DFT results

At the DFT (LDA) level, Sn3SSe2Te3 (space group No. 156) (remark: doubtful: it includes the strain energy of another functional's geometry) shows a formation energy of -0.2 eV per atom.